Calculated properties

In1 Mn2 O6 U1 [R3, rhombohedral] by r2SCAN+U → rigidity modulus 57 GPa, Young's modulus 151 GPa
Ba1 Mn1 O2 [C2/c, monoclinic] by r2SCAN meta-GGA → rigidity modulus 53 GPa, Young's modulus 133 GPa